DFT results

1. hexagonal Sb2Te, dilute Ti impurity: r2SCAN+rVV10 (remark: it replaces Sb) solution enthalpy at the solid solubility limit 0.61 eV, ΔV -9.5 Å³ per solute atom, impurity magnetic moment 1.0 μ_B
2. DyNi2Ga3 (P6/mmm), dilute Cu solute: r²SCAN (remark: it replaces Ga) solution enthalpy at the solid solubility limit -0.18 eV, ΔV -2.9 Å³ per solute atom
3. D88 Ti5Si3, dilute C at the Si position (C_{Si}): r²SCAN solution enthalpy at the solid solubility limit 2.12 eV, ΔV -10.7 Å³ per solute atom
4. WCo3 (No. 187), dilute Al impurity: r²SCAN (remark: it replaces W; Another defect let the crystal relax to a form that is 4 meV per atom lower, so the crystal may be unstable, though in a metal so small a gain may come from the sampling of k-points) solution enthalpy at the solid solubility limit -0.73 eV, ΔV -2.7 Å³ per solute atom
5. rutile-type RuO2, dilute Hf at the Ru position (Hf_{Ru}): r²SCAN solution enthalpy at the solid solubility limit 1.04 eV, ΔV 6.8 Å³ per solute atom
6. Eu2Mn5Al12 (No. 166), dilute Ru impurity: r²SCAN (remark: it replaces Mn) solution enthalpy at the solid solubility limit 0.33 eV, ΔV 0.6 Å³ per solute atom
7. Ba2Mn3Sb2O2 (No. 139), dilute Cu impurity: r²SCAN (remark: it replaces Mn) solution enthalpy at the solid solubility limit 0.33 eV, ΔV -9.4 Å³ per solute atom
8. ZrIn3 (No. 139), dilute Cu impurity: r²SCAN (remark: it replaces In) solution enthalpy at the solid solubility limit 0.91 eV, ΔV -8.3 Å³ per solute atom